C substituting for P (5-fold site) in WP2 in Cmc21 (4.17% C) was studied in MVS, where its average DOS within approximately ±0.4 eV of the Fermi level equals 0.182 states/eV per atom.